Simulation summary

| Formula | Symmetry | System | Theory | Result |
|---|---|---|---|---|
| Au$_{2}$Pt | P-3m1 | - | r²SCAN+rVV10 | shear modulus 41 GPa; Young's modulus 115 GPa |
| CTa$_{3}$V$_{3}$ | Fd-3m | (111) surface plane | BEEF-vdW, on RPBE's structures | adsorption energy of CO by BEEF-vdW -3.01 eV |
| GeNi$_{6}$Si | P4/mmm | - | r2SCAN | volume 10.7 Å³/atom |
| Cu$_{10}$Hg$_{3}$S$_{20}$Sn$_{5}$Zn$_{2}$ | C2 | - | HSE06 | energy of formation -0.48 eV/atom |